reorganized form of the bare monoclinic HfO2 (001) facet after HBr adsorption to a coverage of 0.9 nm⁻², in-plane supercell area: 1.05 nm2 by r2SCAN+rVV10 => mean Bader charge per added hydrogen atom bonded to 1 O 0.61 e, d_H-O (avg.), added H bound to 1 O 0.962 Å